DFT results

Crystal	System	Method	Result
polar orthorhombic (Pca21) HfO2 with Mg on 6.25% of the cation sites and compensating vacancies on 3.12% of the O sites	(001) film at +2% biaxial strain, one quasi-random Hf30Mg2O62 cell	r2SCAN+rVV10	average volume per cation 34.02 Å^3; mean polar off-site displacement of the anion sublattice from fluorite 0.234 Å; mean biaxial stress (tension positive) 8.3 GPa
Be-Si co-doped wurtzite GaN with 25% Be and 25% Si on the cation sites	stress-free, one quasi-random Ga24Be12Si12N48 cell	r2SCAN+rVV10	average volume per cation 19.66 Å^3; c/a axial ratio 1.626; ū (cell-averaged internal parameter) 0.3763
wurtzite Al0.75Sc0.25N:Si with 12.5% cation-site substitution and 4.17% of cation sites vacant for charge compensation	stress-free, one quasi-random Al28Sc12Si6N48 cell	r2SCAN+rVV10	average volume per cation 22.10 Å^3; c/a axial ratio 1.525; ū (cell-averaged internal parameter) 0.4006
wurtzite-type Al0.75Sc0.25N with lanthanum substituted on 16.7% of the cation sites	(0001) film at +3% biaxial strain, one quasi-random Al28Sc12La8N48 cell, lowest unconstrained path found for polarization reversal in 48 formula units	r2SCAN+rVV10	V‡ per cation site 26.43 Å^3; axial ratio c/a of the saddle-point configuration 1.468; calculated bandgap (at the transition state) 2.51 eV
In-substituted Ga0.75Sc0.25N in the zinc blende structure, with an In cation site fraction of 12.5%	stress-free, one quasi-random Ga30Sc12In6N48 cell	r2SCAN+rVV10	average volume per cation 25.02 Å^3
rock salt ZnO with uncompensated vacancies on 2.08% of the O sites	stress-free, Zn48O47 cell	r2SCAN+rVV10	average volume per cation 19.21 Å^3
antipolar orthorhombic (Pbca) HfO2 with Si on 3.12% of the cation sites	stress-free, one quasi-random Hf31SiO64 cell	r2SCAN+rVV10	average volume per cation 32.68 Å^3
Ce-substituted Pca2₁ Hf0.5Zr0.5O2, 6.25% of cation sites	clamped to the polar phase's (001) plane at -1% biaxial strain, in its own lowest orientation, one quasi-random Hf15Zr15Ce2O64 cell	r2SCAN+rVV10	average volume per cation 33.54 Å^3; mean biaxial stress (tension positive) -4.7 GPa
polar orthorhombic (Pca21) ZrO2 with Nb on 6.25% of the cation sites and N on 3.12% of the anion sites	stress-free, one quasi-random Zr30Nb2O62N2 cell	r2SCAN+rVV10	average volume per cation 33.80 Å^3; mean polar off-site displacement of the anion sublattice from fluorite 0.282 Å
substoichiometric polar Pca2_1 HfO2 with uncompensated oxygen vacancies occupying 6.25% of the O sublattice	stress-free, Hf32O60 cell, lowest unconstrained path found for polarization reversal in 32 formula units	r2SCAN+rVV10	V‡ per cation site 32.39 Å^3; calculated bandgap (at the transition state) 1.29 eV
polar orthorhombic (Pca21) HfO2 with Ce on 6.25% of the cation sites	(111) film at 0% biaxial strain, one quasi-random Hf30Ce2O64 cell, uniform polarization reversal through the tetragonal structure	r2SCAN+rVV10	V‡ per cation site 33.57 Å^3; calculated bandgap (at the transition state) 2.65 eV
Na-Sc co-doped wurtzite ZnO with 4.17% Na and 4.17% Sc on the cation sites	stress-free, one quasi-random Zn44Na2Sc2O48 cell	r2SCAN+rVV10	average volume per cation 23.79 Å^3; c/a axial ratio 1.599; ū (cell-averaged internal parameter) 0.3821
w-AlN:(Zn,O) with Zn substituting 8.33% of cations and O substituting 8.33% of anions	stress-free, one quasi-random Al44Zn4N44O4 cell	r2SCAN+rVV10	average volume per cation 20.94 Å^3; c/a axial ratio 1.604; ū (cell-averaged internal parameter) 0.3808
wurtzite-type GaN with scandium substituted on 41.7% of the cation sites	stress-free, one quasi-random Ga28Sc20N48 cell, uniform polarization reversal through the layered hexagonal structure	r2SCAN+rVV10	V‡ per cation site 23.78 Å^3; axial ratio c/a of the saddle-point configuration 1.294; calculated bandgap (at the transition state) 2.09 eV
h-BN-like bulk AlN (layers kept flat) with 2.08% cation-site Be and 2.08% anion-site O substitution	stress-free, one quasi-random Al47BeN47O cell	r2SCAN+rVV10	average volume per cation 19.30 Å^3; c/a axial ratio 1.256
Gd/Ge co-doped ZrO2 (6.25/3.12 cat.%, antipolar o-phase, Pbca) with 1.56% of its O sites vacant for charge balance	stress-free, one quasi-random Zr29Gd2GeO63 cell	r2SCAN+rVV10	average volume per cation 33.89 Å^3